Simulation summary

CaPb$_3$I$_8$, nanosheet by DFT (PBE) (remark: without LO-TO splitting) → highest-frequency Γ mode without LO–TO splitting 164 1/cm
rock-salt HfN in Fm-3m, +2.25% biaxial strain in the (001) plane, other dimensions held by MACE-MPA-0 (machine-learned potential) (remark: without LO-TO splitting) → highest-frequency Γ mode without LO–TO splitting 380 1/cm
Cd2SbCl in P3m1 by DFT (PBE) → heat of formation -0.3 eV atom⁻¹
cubic Nb$_3$Ga in #223, on the lattice of V3Ga by RPBE → electronic DOS in a window of about ±0.2 eV centered on the Fermi energy 1.013 states/eV per atom
monoclinic In$_3$B$_5$N$_8$ in #5 by DFT (PBE) → average In-site bond length (first coordination sphere) 2.129 Å
orthorhombic InAlPAs in #25, +5.4% shear strain between [100] and [010] by GFN1-xTB (tight binding) → strain energy 3.851 meV atom⁻¹, σ$_{shear}$ 0.958 GPa
monoclinic LiMoP$_2$O$_8$ in #14 by WC → magnetic moment per atom 0.1 μ_B/atom
orthorhombic Sr$_2$ZrHfO$_6$ in #25 by MACE-MPA-0 (machine-learned potential) → lowest zone-center optical phonon frequency (negative if imaginary) 44.64 1/cm